Calculated properties

Crystal  System  Functional  Remark  Transition level above valence band of 4H-SiC (+2/+1) [eV]  Transition level below conduction band of 4H-SiC (+2/+1) [eV]  Transition level above valence band of amorphous SiO2 (+2/+1) [eV]  Transition level below conduction band of amorphous SiO2 (+2/+1) [eV]  Transition level above valence band of 4H-SiC (+1/-1) [eV]  Transition level below conduction band of 4H-SiC (+1/-1) [eV]
Si vacancy near the interface of SiO2 on 4H-SiC(11-20)  distance to interface 2: 2.2 Å, within 4H-SiC, site coordination: 4 C  DFT-HSE06  one site in one model; the defect moves or rebonds away from this site; includes a wider rearrangement of the stack; this method missed its lab check  1.20  1.93  3.32  4.16  2.30  0.83